Calculated properties

wurtzite gallium nitride in P6$_{3}$mc, No. 186, Ru dopant on a Ga site (Ru$_{\mathrm{Ga}}$) by r2SCAN -> distance from the Ru atom to its nearest neighbour, N (charge 0) 2.00 Å, displacement of the Ru atom from the lattice site (charge 0) 0.14 Å
S at the Σ11(332)[1-10] STGB in bcc Mo, interstitial occupancy, solute areal density of 4.3×10¹⁴ cm⁻² by r2SCAN + Landauer transport (remark: this method missed its lab check on pure metals' clean boundaries; may not be converged) -> specific resistance added to the clean boundary's -0.024 fΩ m², specific resistance 0.890 fΩ m², mean electron reflection probability 51.7 %, Landauer conductance per area 0.5811 ×10¹⁵ S/m²
surface-hydroxylated m-HfO$_{2}$(-111) (2.3 OH_t and 2.3 OH_br per nm²), intact adsorbed Si(nPr)(OMe)3, coverage = 0.76/nm2 by r2SCAN on r2SCAN+rVV10 geometries -> shift of the vacuum level by the adsorbate (relative to the adsorbate-free surface) -0.54 eV
elementary step CH$_{3}$C(C)CHC(CH$_{2}$)CH$_{3}$* + O* → CH$_{3}$C(C)CHC(CH)CH$_{3}$* + OH* on Ru(0001) by rev-vdW-DF2 (remark: not checked against measurements) -> reaction energy (each species adsorbed separately) 0.22 eV